DFT results

Calculations on Hf2CSn [P63/mmc] (on the lattice of Nb2CSn) with DFT-PBE yield a calculated E_g of 0.00 eV.